Zr-O bond scission by aqueous HF₂⁻ in Zr(OH)₃-OSi(OH)₃ (a model cluster for Zr silicate), 3 extra explicit H2O, [etchant] = 1 M, incoming ligand coordinates to the metal first by ωB97M-V/SMD//B3LYP-D4 (remark: this method missed its lab check; includes the metal's uptake of water; the metal may hold too few waters; forms with a further bridge, which can be much lower, were left out) => ΔG of INT3 vs. separated reactants (bond intact, new ligand other than H2O on the metal, 25 °C) -80.8 kJ/mol, Gibbs free energy of the fourth transition state (Zr-O bond cleavage) relative to the separated reactants at 25 °C -56.1 kJ/mol, G_rel of the product complex (25 °C, reference: infinitely separated reactants) -83.6 kJ/mol